Computed values

Crystal & System & Functional & Magnetic moment from the spin density inside the S's atomic spheres at a simulation time of 6.99 fs [Bohr magnetons] & Magnetic moment from the spin density inside the S's atomic spheres at a simulation time of 14.35 fs [Bohr magnetons] & Magnetic moment from the spin density inside the S's atomic spheres at a simulation time of 21.02 fs [Bohr magnetons] & Magnetic moment from the spin density inside the S's atomic spheres at a simulation time of 30.2 fs [Bohr magnetons] & Magnetic moment from the spin density inside the S's atomic spheres at a simulation time of 41.37 fs [Bohr magnetons] & Magnetic moment from the spin density inside the S's atomic spheres at a simulation time of 52.92 fs [Bohr magnetons] \\
\hline
rearranged form of bare monoclinic HfO2(001), then modified (O replaced by S: 11.4 per nm²) & recoil ejection of S from the surface, kick along the outward normal to the S atom, which has 6 S-Hf bonds to the surface and lies 1.84 Å below the highest atom, 1.06 nm² cell at 0 K, one trajectory after a recoil of 10.09 eV & r2SCAN molecular dynamics & 0.00 & 0.00 & 0.00 & 0.00 & 0.00 & 0.43 \\